DFT results

| Crystal | Case | Method | Remark | ¹⁷⁷Hf isotropic hyperfine parameter a_iso [MHz] | Axial part (A∥ − A_iso)/2 of the ¹⁷⁷Hf hyperfine tensor [MHz] |
|---|---|---|---|---|---|
| baddeleyite-type HfO2 | niobium-for-hafnium substitution paired with a tin-for-hafnium substitution, charge 0, spin 1/2, about C1 symmetry, nucleus: Hf with 7 O at 2.05 to 2.26 Å, 4.04 Å from the atom with the most spin | HSE06 | hardly checked against measurements for such a metal; the isotropic part lacks core polarization | 5.22 | 0.53 |